First-principles data

- NiCu4Al5 (space group P4/mmm, No. 123): HSE06 theoretical Eg 0.00 eV
- Sn2PtS6 (space group C2/m), sheet, 1 layer: HSE06+D3 valence band maximum below the vacuum level 6.98 eV
- TiNiC (space group P-62m, No. 189), neutral carbon vacancy (next to 3 Ni and 6 Ti), supercell of 27 atoms: r²SCAN average outward displacement of the defect's nearest neighbors 0.042 Å, maximum host-atom displacement 0.134 Å
- TaSeTe (space group P3m1, No. 156), two-dimensional crystal, 2 monolayers: rev-vdW-DF2 average DOS within approximately ±0.2 eV of the Fermi level 0.672 states/eV per atom
- BaPt2GeBi (space group P21/m), (100) surface, 14.3 Å film: HISS (remark: doubtful: it includes the strain energy of another functional's geometry) γ_surf 0.69 J/m^2
- MgCu2P2O8 (space group P1, No. 1): GGA-PBEsol max. atomic spin moment ms 0.599 μB
- Cs4RhO4 (space group I4/m), (100) surface, 12.9 Å film: r2SCAN+D3(BJ) (remark: not the ground state) valence band maximum below the vacuum level 1.97 eV
- Mg2TiIr5B2 (space group P4/mbm, No. 127), substitutional tantalum impurity at the titanium site, 1 of 4 replaced: r²SCAN average DOS within approximately ±0.4 eV of the Fermi level 0.184 states/eV per atom
- indium arsenate (space group I4_1/amd, No. 141), neutral oxygen vacancy, supercell of 36 atoms: HSE06 (remark: doubtful) theoretical widest gap in the density of states around EF 2.792 eV, theoretical energy gap between occupied and unoccupied states 2.792 eV
- Y4NiPd3As4 (space group Pm): GGA-PBEsol average distance from Pd to its 12 nearest neighbors 2.946 Å, average distance from Ni to its 12 nearest neighbors 2.907 Å
- IrBiTe (space group P2_13, No. 198): GGA-PBEsol E_form -0.24 eV atom⁻¹
- (1 0 0)-oriented Ge5Si surface (space group P2_1/m, No. 11), 13.8 Å thick hydrogen-passivated film: r²SCAN theoretical Eg 1.08 eV
- cesium hexachloroplumbate(IV) (space group P-3m1, No. 164), (10-10)-oriented surface, film 18.9 angstroms in thickness: GGA-PBEsol valence band maximum below the vacuum level 6.41 eV
- (1 0 0)-oriented BaZn2AsSb surface (space group P4/nmm, No. 129), film 7.3 angstroms in thickness: r²SCAN work function 3.67 eV
- Sr2Ni4SnAs3 (space group P-4m2, No. 115), substitutional gallium impurity at the tin site, 1 of 4 replaced: r²SCAN average DOS within approximately ±0.4 eV of the Fermi level 0.611 states/eV per atom
- BiAlTe3 (space group P2_1/m, No. 11): HSE06 E_form -0.34 eV atom⁻¹